At the rev-vdW-DF2//r²SCAN+rVV10 level, the etch step (*O)3SiF + HCl(g) + NH3(g) → (*O)2SiClF + *OH + NH3(g) (HCl breaking the Si-O back bond, with NH3 as the proton's relay) on OH-functionalized amorphous SiO2 at 4.1 OH/nm² (central Si with r(Si–F) = 1.58 Å and r(Si–O) = 1.60, 1.61, 1.63 Å before reaction, scissile bond 1.63 Å, A_cell = 1.45 nm²) (remark: r2SCAN+rVV10 missed its lab check on barriers; a higher saddle may lie on the way; a proton is already shared or passed in the adsorbed state; one patch of a glass that a learned potential made; one site of one small amorphous model; the reference surface relaxed to a lower form; the saddle covers only a later part of the step; the surface is metastable, as it has a lower form) shows an activation barrier (from the adsorbed state) of 1.43 eV.